TaCoB2 in Pnma was studied in r2SCAN, where its energy of formation equals -0.61 eV/atom.
Within PBEsol, a dilute Cu impurity in Hf8Ti8C7N8 in R-3m is found to have a heat of solution of Cu of 2.23 eV, a heat of solution of Cu at saturation of 2.23 eV, a change of volume by one atom of Cu of 9.6 Å³ and an excess of the heat at saturation over that from the element of 0.00 eV.
Sr5O4Te in Cmcm was studied in r2SCAN, where its energy of formation equals -2.70 eV/atom.
MgAlTe2I in I-42d was studied in r2SCAN+rVV10, where its shear modulus equals 13 GPa and its Young's modulus equals 34 GPa.
Within band alignment (HSE06, as a correction to r2SCAN), the (201) surface of SrTa2O6 in Pnma (against: InP) is found to have a barrier for electrons from InP by HSE06 of 1.86 eV, a barrier for holes from InP by HSE06 of 1.64 eV and a limiting barrier from InP by HSE06 at the most stable face of 1.64 eV.
Within r2SCAN, MgPd2Pb (111) in Fm-3m (remark: perhaps lowered by a distortion) is found to have a surface energy of 1.02 J/m2.
Within r2SCAN+rVV10, Li7Ag2As3 in P6_3/mcm is found to have a net moment of 0.00 μB/atom.
A neutral nitrogen-site vacancy in CrZr31O15N33 in P1 (N-rich) was studied in r2SCAN, where its defect formation energy equals 0.68 eV.